Computed values

SiH3SiH2* on Si-terminated tetragonal MoSi2(112) with O* preadsorbed at 12.1 nm⁻² (surface cell area 1.24 nm²) was studied in rev-vdW-DF2 (remark: the surface itself rearranges; the layer has a lower arrangement that the search missed; may include a further rebuilding of the surface), where its d_min(Si_ads-Si_surf) equals 2.38 Å, its shortest H–Si bond length between adsorbate and surface equals 1.89 Å, its longest intra-adsorbate Si-H bond length equals 1.54 Å and its silicon–silicon bond length in the adsorbate equals 2.34 Å.

Within rev-vdW-DF2, SiH3SiH2(ads) on C54-TiSi2(111) (Si-term., 10.3 Cl/nm² preadsorbed) (surface cell area 1.36 nm²) (remark: the surface itself rearranges; the layer rearranges into a higher form than its reference, and a lower one may exist; the layer has a lower arrangement that the search missed; may include a further rebuilding of the surface) is found to have a d_min(Si_ads-Si_surf) of 2.39 Å, a longest intra-adsorbate Si-H bond length of 1.50 Å and a silicon–silicon bond length in the adsorbate of 2.35 Å.